DFT results

| compound | space group | system | method | result |
|---|---|---|---|---|
| AuCuO2(10-10) slab | P63/mmc | thickness t = 12.9 Å | optPBE-vdW | density of states within about 0.2 eV of the Fermi energy 0.827 states/eV per atom; spin polarization ratio near the Fermi energy 2.30 %; maximum site-projected spin moment 0.421 Bohr magnetons |
| Hf4MgN5(110) slab | I4/m | thickness t = 10.0 Å | HSE12s | density of states within about 0.2 eV of the Fermi energy 0.324 states/eV per atom |